With MACE-MPA-0 (machine-learned potential), we obtain for Fe7Co (P2/m, no. 10) a lowest optical phonon at the zone centre (negative if imaginary) of 114.9 cm⁻¹.
With GGA-PBEsol, we obtain for ordered Sn0.5Si0.5O2 (Cmmm, no. 65) (-1% biaxial strain in the (001) plane) a lowest optical phonon at the zone centre (negative if imaginary) of 127.0 cm⁻¹.
With PET-OMAD-S (machine-learned potential), we obtain for hcp Ag (P63/mmc, no. 194) (-2.4% biaxial strain in the (0001) plane) a lowest optical phonon at the zone centre (negative if imaginary) of 68.07 cm⁻¹.
Calculations on ZrMoS4 (P-6m2, no. 187) with r2SCAN+rVV10 yield a lowest optical phonon at the zone centre (negative if imaginary) of 25.27 cm⁻¹.